First-principles data

Ti6 cluster adsorbed on the bare (100) surface of distorted cubic TaN, lowest-energy flat-lying configuration / DFT (PBEsol) (remark: a soft, vacancy-free slab, unlike the real crystal) / min. d(Ti–Ti), intracluster: 2.67 angstrom / nearest-neighbour distance to surface N: 1.95 angstrom / Σq_Bader over the cluster atoms: 3.38 e / Hirshfeld net spin population N↑ − N↓ of the cluster: 0.0 μ_B / binding energy of the cluster to the surface, relative to the free cluster in the same frozen geometry (positive if bound): 20.06 eV
Σ = 3 asymmetrical [1-10] tilt boundary (441)/(225) in b.c.c. molybdenum / DFT (PBEsol) (remark: the same calculation in r2SCAN missed its lab check) / GB energy: 1.834 J m⁻²
germanium-I, ruthenium hopping between interstitial positions, path: the lowest for long-range travel, charge 0 / DD-r2SCAN (remark: the same calculation in r2SCAN missed its lab check) / activation volume for migration (positive when the barrier increases with pressure): 7.6 Å3 / rate of change of the diffusion barrier with equibiaxial tensile strain in the (001) plane, lowest value over orientations: -69 meV/% / biaxial strain sensitivity of the activation energy for migration, (001) plane, tension positive, signed maximum over orientations: -24 meV/% / lowest (signed) strain coefficient of the migration energy among orientations, under uniaxial tension along [110]: -47 meV/% / maximum strain derivative of the migration barrier over orientations, uniaxial stress along [110] (tensile strain positive): -4 meV/%
InN [P63mc], Fe on In's site at the I1 stacking fault on (0001), charge 0 / DFT (r2SCAN) (remark: not checked against measurements) / E_seg at the site nearest the fault plane, negative for binding: 0.021 eV / ΔE_seg (most favorable site near the fault, negative = segregation favored): -0.006 eV / change in fault energy per 1% of sites, estimated for a dilute random solid solution: -0.2 mJ/m²
amorphous In-Ga-Zn-O (In:Ga:Zn = 2:2:1), Ga atom (neighbours O at 1.87, 1.88, 1.88 and 1.88 Å; H at 1.92 Å; nearest metal Zn at 3.02 Å; 1.92 Å from the defect) at interstitial H (charge 0; as H on metal; nearest metals Zn at 1.7 Å, Ga at 1.9 Å, In at 2.9 Å, Ga at 3.1 Å and In at 3.1 Å) / LAK on r2SCAN geometries (remark: a learned potential made the glass; the structure isn't a minimum in HSE06; this form is never the stable one in HSE06) / spin-up minus spin-down s-electron count in the atomic PAW sphere: -0.005 electrons / p-electron spin moment of the atom within its PAW sphere: -0.003 electrons / d spin density integrated over the atom's PAW sphere: 0.010 electrons
gas-phase reaction Ti(NEt2)4 + NH3 → Ti(NH2)(NEt2)3 + HNEt2 / ωB97M-V//PBE0-D3(BJ) (remark: not checked against measurements) / ΔH(298 K) of reaction: -1.0 kJ mol⁻¹ / reaction Gibbs energy, ΔrG, at T = 298 K and p = 1 bar: -16 kJ mol⁻¹ / reaction Gibbs energy, ΔrG, at T = 500 K and p = 1 bar: -28 kJ mol⁻¹ / reaction Gibbs energy, ΔrG, at T = 700 K and p = 1 bar: -40 kJ mol⁻¹
first intermediate in the aqueous cleavage of the Ge-Sn bond of GeF3-SnH3 (a cluster model of GeSn) by water, 3 further explicit waters, in pure water, associative path; at this point: adduct / ωB97M-V/SMD//B3LYP-D4 / Ge(central)–Sn(leaving) Wiberg index: 0.86 / charge of the central Ge in Knizia's intrinsic atomic orbital scheme: 1.35 e / partial charge on the leaving tin from intrinsic atomic orbital analysis: 0.55 e
otherwise H-covered Si(001)-2×1 with unrebonded SB steps, reaction C2H2(g) → C2H2* (addition to dangling bonds; one C atom bonds to each site) at two neighbouring atoms of a step's edge (bare Si and bare Si), 4.73 nm² cell / r2SCAN+rVV10 / final-state C–Si bond length (shorter of the two bonds formed): 1.91 angstrom / R_C–Si (product, longer of two bonds formed): 1.91 angstrom